SiH* dissociation to H* and Si* on the Ru(10$\bar{1}$5) surface; optB88-vdW//rev-vdW-DF2 (remark: not checked against measurements); energy of reaction with all species adsorbed separately -0.43 eV
clean Mo(110), reaction [C4H9S]* + TaCl5 → Cl* + [C4H9S]TaCl4* at a full inhibitor layer of butanethiol (bound by BuSH → C4H9S* + ½ H2; 5.9 per nm²), less one molecule per cell,, slab cell with a surface area of 1.54 nm²; optB88-vdW//r2SCAN+rVV10 (remark: not checked against measurements; other bonds change too); reaction energy with the products still adsorbed, referenced to the separated reactants -1.75 eV